Calculated properties

single Mo adatom on diamond(111), with one H on each top C atom
functional: GGA-PBEsol
remark: the same calculation in r2SCAN+rVV10 missed its lab check on metal adatoms; the adatom is metastable, as it's lower once it enters or rearranges the surface; it has partly or wholly broken a bond of the surface
Ead, free-atom reference (negative for exothermic adsorption): -0.622 eV

SiOCH model surface of methylated a-SiO2 (2.8 Si-CH3/nm², 1.4 OH/nm²), (ethylcyclopentadienyl)(pyrrolyl)ruthenium adsorbed on a full inhibitor layer of acetic acid (bound by AcOH + OH* → C2H3O2* + H2O; 0.7 per nm²), 1.45 nm² surface unit cell
functional: transition-state theory on r2SCAN+rVV10
remark: not checked against measurements; one patch of a glass that a learned potential made; the slab may have a lower form; with estimated vibrations
molecular desorption activation energy from the local Arrhenius slope at 250 °C: 0.54 eV
log10 of the prefactor of molecular desorption in s⁻¹ at 250 °C: 18.0
log10(k_des/s⁻¹) for molecular desorption at 150 °C: 11.5
log10(k_des/s⁻¹) for molecular desorption at 250 °C: 12.7

reaction Ru(PhEt)(chd)* → Ru(PhEt)* + chd* on Ru(0001) precovered with 5.0 O per nm², 1.59 nm² cell, PhEt: ethylbenzene, chd: 1,3-cyclohexadiene
functional: r2SCAN+rVV10//rev-vdW-DF2
remark: the same calculation in rev-vdW-DF2 missed its lab check on clean surfaces' barriers; DFT didn't follow the whole path
activation barrier relative to the adsorbed reactant: 3.98 eV
saddle-point energy with respect to the gaseous reactant: 1.77 eV

hydroxylated wz-ZnO(0001) (5.6 μ-OH nm⁻²), surface Zn atom (bonded to 5 O; 1.1 Å below the adsorbate-free surface's top heavy atom; one of 2 alike) beside intact adsorbed MeOH, 0.92 nm⁻² coverage
functional: r2SCAN ΔSCF on r2SCAN+rVV10 geometries
remark: the slab has an unscreened polarization field; the slab's own field lowers the top's lines by roughly 0.2 eV against the substrate's; its calibration, in a metal, may not carry over; a bond of the surface opens
Zn 2p3/2 binding energy (referenced to the vacuum level of the adsorbate-free surface, calibrated to one measured line): 1024.31 eV

gas-phase reaction Al(EtCp)I2 → AlHI2 + cyclo[C(CHCH3)CHCHCHCH]
functional: transition-state theory on ωB97M(2)//PBE0-D3(BJ) with Lindemann falloff
remark: the same calculation in ωB97M-V missed its lab check on main-group rates; the saddle lies below the separated products; a bond opens before this saddle, over an unknown barrier
decadic logarithm of the maximum rate coefficient in s⁻¹ at 300 °C in 100 Pa of N2: -4.5

cleavage of bromine from surface-bound SiHBr2, with SiHBr and Br both staying adsorbed, on tetragonal WSi2(112) terminated by silicon
functional: harmonic transition-state theory on rev-vdW-DF2
remark: this method missed its lab check on barriers; no saddle, as the path falls straight to the products
log10 kf(200 °C) in s⁻¹: 13.0
log10 kf(300 °C) in s⁻¹: 13.1
log10 kf(400 °C) in s⁻¹: 13.1

N vacancy near the interface of pseudomorphic Al0.25Ga0.75N on GaN(0001), 0.9 Å deep in GaN from interface 2, the N-polar (000-1) face of GaN in contact with Al0.25Ga0.75N, coordinated by 1 Al and 3 Ga
functional: HSE06 hybrid DFT
remark: one site in one model
net spin magnetic moment in charge state +1: 0.00 μ_B
nearest Ga–Ga spacing across the vacancy for q = +1: 3.17 Å

amorphous InGaZnO4 (a-InGaZnO4), Zn atom (bonded to 5 O; 3.98 Å from the defect) at interstitial H (charge -1; as a hydroxyl; nearest metals In at 2.5 Å, Ga at 2.6 Å, Ga at 2.7 Å, In at 2.8 Å and Ga at 2.9 Å)
functional: HSE06 on r2SCAN geometries
remark: such values missed their lab check; a learned potential made the glass; metals trap two of the electrons, and in HSE06 such forms are almost never as stable as charge +1; the sign means little, as η is near 1
C_Q (e²qQ/h) of ⁶⁷Zn: -41.4 MHz

a Ge dangling bond (backed by two Ge and one O) near the interface of GeO2 on Ge(001), 0.9 Å into the Ge from interface 1, total charge 0, reaction: Ge-H + H2O → Ge-OH + H2
functional: HSE06 + transition-state theory with a kT/h prefactor
remark: one path at one site in one model; an end point may not be fully relaxed; more than one step, with one saddle converged; the products have a lower arrangement; not checked against measurements
log10(k_rev/s⁻¹) with zero-point energy correction at 125 °C: 6.4
log10(k_rev/s⁻¹) with zero-point energy correction at 400 °C: 9.3

2H-MoS2 in P63/mmc, no. 194, interstitial palladium (Pd_i)
functional: r2SCAN+rVV10
Bader charge on Pd for defect charge state q = 0: 0.20 e

layered hexagonal phase of Zn0.67Mg0.33O with a strontium cation fraction of 8.33%, constrained to stay flat, fully relaxed, single Zn28Mg16Sr4O48 SQS
functional: r2SCAN+rVV10
remark: not checked against measurements
energy above the wurtzite phase: 65.1 meV per formula unit

surface reaction HCOOH_ads → COOH_ads + H_ads on Mo(110) with 5.3 × 10¹⁴ cm⁻² of preadsorbed Cl, 1.12 nm² surface supercell
functional: harmonic transition-state theory on r2SCAN+rVV10//rev-vdW-DF2
remark: the same calculation in rev-vdW-DF2 missed its lab check on clean surfaces' barriers; the barrier may be too high, as the path starts above the reactants' lowest state; the layer rearranges into a higher form than its reference, and a lower one may exist
common logarithm of the rate constant of the back reaction in s⁻¹ per site, at 300 °C and unit coverages: 3.8

β-Si3N4(10-10) with NH2 and NH coverages of 4.5 and 4.5 nm⁻², recoil ejection of Si(NH2) from the surface, recoil: 18.95 eV to whole Si(NH2), direction: outward normal, Si-N bonds to surface: 3, depth of group's Si below highest atom: 2.23 Å, cell: 1.32 nm², temperature: 0 K, one trajectory
functional: r2SCAN molecular dynamics
largest slab-atom displacement at the moment the ejected Si(NH2) comes clear: 1.25 Å

non-crystalline In–Ga–Zn oxide with [In]:[Ga]:[Zn] = 2:1:3, 12 non-hydroxyl O atoms (those within 4 Å of the defect) at interstitial H (charge +1; as a hydroxyl; nearest metals Zn at 2.4 Å, Zn at 2.4 Å, In at 2.7 Å, In at 2.8 Å and In at 2.8 Å)
functional: r2SCAN meta-GGA
remark: not checked against measurements; a learned potential made the glass; without the cell's charged background, about 0.2 eV higher per unit of positive charge
average initial-state O 1s core-level binding energy shift relative to the same atoms in the defect-free structure: 0.14 eV

H loss from adsorbed Mo(NH)(CO)3 to give MoN(CO)3* and H* on β-Mo2N(001) with Mo/N termination
functional: harmonic transition-state theory on rev-vdW-DF2
remark: this method missed its lab check on barriers
log10 kf(200 °C) in s⁻¹: 0.2
log10 kf(300 °C) in s⁻¹: 2.6
log10 kf(400 °C) in s⁻¹: 4.2
common logarithm of the rate constant of the back reaction in s⁻¹ per site, at 300 °C and unit coverages: 3.3

gas-phase dissociative electron attachment e⁻ + Zr(MeCp)2Me(OMe) → Zr(MeCp)Me(OMe)⁻ + MeCp
functional: ωB97M-V//ωB97X-D3(BJ)
remark: not checked against measurements
thermodynamic threshold energy at 0 K: 3.79 eV

intermediate of the gas-phase ligand exchange Pt(MeCp)(CH3)3 + Al(CH3)2Cl → Pt(MeCp)(CH3)2Cl + Al(CH3)3, singlet state, after bond formation but before bond cleavage
functional: ωB97X-D3(BJ)
scissile Pt–C bond distance: 2.32 Å
Mayer bond order of the reaction's scissile Pt–C bond: 0.33
scissile Al–Cl bond distance: 2.21 Å
Mayer bond order of the reaction's scissile Al–Cl bond: 0.87
platinum–chlorine distance for the bond that the reaction forms: 2.62 Å
bond order (Mayer) of the Pt–Cl bond formed on going from reactants to products: 0.23

an extra C atom in amorphous Ta4N5, mean over cells, no tunneling
functional: PBEsol + harmonic transition-state theory on rescaled r2SCAN geometries and vibrations
remark: not checked against measurements; the glass itself settled at a site, which makes this unsure; for H in metallic glasses such barriers are mostly above the measured ones; a learned potential made the glass; may be off by several orders of magnitude
log10 of the diffusion coefficient in m²/s at 25 °C: -59.2
log10 of the diffusion coefficient in m²/s at 100 °C: -48.6
log10 of the diffusion coefficient in m²/s at 400 °C: -30.0

amorphous HfSiO4, one Ne atom, at one cell's lowest site, centred 3.07 Å from the nearest atom of the undisturbed glass, closest contact Ne to O 3.09 Å, at rest
functional: r2SCAN+rVV10
remark: a learned potential made the glass
guest harm. vib. freq. (highest, glass fixed): 60 1/cm
2nd largest harmonic wavenumber of the guest species with the host immobilized: 50 1/cm
3rd highest harmonic normal-mode frequency of the gas species with the glass network fixed: 30 1/cm

Nb2N in P-31m, no. 162, Ni solute, rich limits from the elemental reference phases or the onset of spontaneous vacancy formation, neglecting secondary compound phases
functional: PBEsol on r2SCAN geometries
remark: the same calculation in r2SCAN missed its lab check
equilibrium activation energy for diffusion by the Nb vacancy mechanism, relative to its most stable site (Nb-rich limit): 5.77 eV
equilibrium activation energy for diffusion by the Nb vacancy mechanism, relative to its most stable site (N-rich limit): 4.14 eV

GdScO3 crystallized in a perovskite lattice, -1% biaxially strained (001) film, P21/m structure, pseudo-cubic axes a ≤ b, single-domain fixed-strain response at 0 K
functional: GGA-PBEsol
remark: not checked against measurements
out-of-plane differential permittivity averaged over fields from −1 to +1 MV/cm: 26.1
electric-field-induced polarisation normal to the film plane at 1 MV/cm: 2.22 μC/cm²
out-of-plane energy storage density at 1 MV/cm: 1.11 J/cm³

substitutional Ti on the Al sublattice at the Σ5 (310)/[001] STGB in θ-CuAl2, 1 solute atom per 0.91 nm²
functional: r2SCAN meta-GGA
remark: not checked against measurements
segregation energy at the most stable site, relative to a substitutional site in bulk CuAl2 (negative = favorable segregation): -0.51 eV

Σ3 [1-10] asymmetric tilt grain boundary with (7 7 -11)/(-5 -5 13) boundary planes in fcc Al
functional: GGA-PBEsol
remark: not checked against measurements
work of separation (W_sep): 1.80 J/m²

clean (100)-oriented TiN surface, reaction Ru(tmm)(CO)3 → Ru(tmm)(CO)2* + CO* (Ru(tmm)(CO)3 = tricarbonyl(trimethylenemethane)ruthenium) at a full inhibitor layer of thiophene (bound by thiophene → C4H3S* + ½ H2; 3.9 per nm²), lateral cell area 1.78 nm², under 10 Pa of gas
functional: transition-state theory on optB88-vdW//r2SCAN+rVV10
remark: not checked against measurements; from a constrained structure, not a true saddle; its electronic state is in doubt; other bonds change too; the product can fall back, so it assumes a further step that takes 1 s; the top may be a constrained point on the way into the layer; with estimated vibrations
log10 of the net rate per site in s⁻¹ at 150 °C, ignoring competing reactions: -21.5
log10 of the net rate per site in s⁻¹ at 250 °C, ignoring competing reactions: -20.0
log10 of the net rate per site in s⁻¹ at 350 °C, ignoring competing reactions: -19.0